First-principles data

Cs2WF5 (P4/mmm) was studied in PET-OMat-S (machine-learned potential), where its polycrystalline shear modulus in the Voigt-Reuss-Hill approximation equals 9.57 GPa, its polycrystalline Young's modulus (Hill) equals 24.66 GPa, its C11 equals 26.79 GPa, its C12 equals 6.19 GPa, its C13 equals 8.66 GPa and its C33 equals 105.9 GPa. Rh5GaP (P4/mmm) was studied in r2SCAN+rVV10, where its volume per atom equals 13.8 Å³/atom. Mn2Ni2Al7 (C2/m) was studied in DFT (r2SCAN) (remark: doubtful: the cells may be in different spin or electronic states, so their differences needn't come from the stated change), where its average Ni-site bond length (8 nearest neighbors) equals 2.476 Å. Within HSEsol, Mg4Zn3O7 (R-3m) (8 GPa) is found to have a calculated Eg^dir of 4.444 eV.